Computed values

crystal & space group & functional & theoretical band gap [eV] \\
\hline
cubic HfAuCu4 & F-43m & HSE12 & 0.00 \\